r2SCAN+rVV10 gives C23H29O4P (space group P1) a hole effective mass mh* at 4° from [100] of 7.3 m0 and a hole effective mass at 9° from [01−1] of 44 m0.
r2SCAN+rVV10 gives Br4CuNa (space group P21/c, monoclinic) a copper 3d occupation number per atom of 9.4, a copper 3d band centre (filled states only, valence band top at zero) of -2.82 eV, a bromine 4p occupation number per atom of 5.4 and a bromine 4p band centre (filled states only, valence band top at zero) of -1.79 eV.
HSE06 predicts that Ba2ZrS4 (space group I4/mmm) has a calculated band gap of 1.36 eV.
r2SCAN+U predicts that I8PuRb6 (space group R-3, rhombohedral) has a rubidium 4p occupation number per atom of 6.0, a rubidium 4p band centre (filled states only, valence band top at zero) of -12.96 eV, a plutonium 6d occupation number per atom of 1.5, a plutonium 5f occupation number per atom of 6.0, a plutonium 5f band centre (filled states only, valence band top at zero) of -0.33 eV and an iodine 5p occupation number per atom of 5.6.
r2SCAN+rVV10 predicts that La4RuN (space group C2/m) has a zz component of the Ru electric-field-gradient tensor in its principal axis system of 9.52 ×10²¹ V/m², a (Vxx − Vyy)/Vzz at the Ru site of 0.13, a magnitude of e²qQ/h at the Ru site of 106 MHz, a highest ν_NQR(Ru) of 31.7 MHz, a zz component of the N electric-field-gradient tensor in its principal axis system of -2.52 ×10²¹ V/m² and a (Vxx − Vyy)/Vzz at the N site of 0.04.
r2SCAN+U gives Bi2MnO8Sb (space group Cmmm, orthorhombic) a magnetic moment per atom of 0.00 Bohr magnetons per atom.
r2SCAN+rVV10 gives AgCl6Na2Tl3 (space group C2/m, monoclinic) an electron effective mass me* at 4° from the (001) normal of 0.56 m0 and an effective mass of electrons in the plane perpendicular to that direction of 0.58 m0.
r2SCAN predicts that IrNiSi2Sr (space group I-4m2, tetragonal) has a mean Sr Bader volume of 16.9 Å³, a mean Ni Bader volume of 14.0 Å³, a mean Ir Bader volume of 24.4 Å³ and a mean Si Bader volume of 15.7 Å³.
r2SCAN gives GaHfNi (space group P-62c, hexagonal) a (ρλ)_max (worst transport axis) of 143 ×10⁻¹⁶ Ω m².
r2SCAN+rVV10 predicts that C16H16N2S2 (space group P-1) has an atomic volume of 10.2 A^3/atom.
r2SCAN+rVV10 gives KBe2PuCl8 (space group R-3) an atomic volume of 24.3 A^3/atom.
r2SCAN+U+rVV10 predicts that Mn5SnO12 (space group C2/m) has an oxygen 2p occupation number per atom of 4.9 and an oxygen 2p band centre (filled states only, valence band top at zero) of -2.77 eV.
r2SCAN predicts that Al7Ir4Mg3 (space group C2/m, monoclinic) has a (ρλ)_max (worst transport axis) of 50.8 ×10⁻¹⁶ Ω m².
r2SCAN predicts that Ca2B2O5 (space group P212121) has a mean Ca Bader volume of 12.0 Å³, a mean B Bader volume of 1.6 Å³ and a mean O Bader volume of 16.2 Å³.
r2SCAN predicts that AlSnV6 (space group Pm-3, cubic) has a ⟨q_Bader⟩(V) of 0.28 e, a ⟨q_Bader⟩(Al) of -0.39 e and a ⟨q_Bader⟩(Sn) of -1.31 e.
r2SCAN gives PtGe2 (space group Pnnm) (remark: metallic, and in good metals electrons carry most of the heat) a κel at 300 K from the Wiedemann–Franz relation of 27 W/m·K, a bulk-to-shear modulus ratio of 2.07, a longitudinal elastic wave velocity (vl) of 4.44 km s⁻¹, a S-wave velocity VS of 2.41 km s⁻¹, a vm of 2.69 km s⁻¹, a TD of 307 K and a minimum lattice thermal conductivity κ_min of 0.76 W/m·K.